Calculated properties

r²SCAN+D3(BJ)-ATM run on Sn4GeS4Se6 (Cm), 2D sheet, 1-layer finished: ionisation energy = 6.4 eV
DFT (PBEsol) run on Sr2TeBr2 (P-3m1), (11-20) surface plane, slab thickness = 7.1 Å finished: ionisation energy = 4.5 eV